formula & space group & system & theory & density of states within about 0.2 eV of the Fermi energy [states/eV per atom] & elastic strain energy [meV atom⁻¹] & mean biaxial stress (tension positive) [GPa] \\
\hline
hafnium(III) nitride (HfN) & P6₃/mmc, No. 194 & biaxially strained by -1% in the (0001) plane & DFT (PBE) & 0.269 & 4.716 & -6.362 \\